Computed values

harmonic transition-state theory on RPBE//rev-vdW-DF2 gives the elementary step cyclo[CH(SiCl₃)CHCHCHCH]* → C5H5* + SiCl₃* on C49-TiSi₂(021) (Si termination, cell axes a < c < b) (remark: a much lower path may exist; DFT didn't follow the whole path; the reactant is unbound in this method, so this means little) a log10 of the forward rate constant in s⁻¹ at 200 °C of -2.7, a log10 of the forward rate constant in s⁻¹ at 300 °C of 0.2 and a log10 of the forward rate constant in s⁻¹ at 400 °C of 2.2.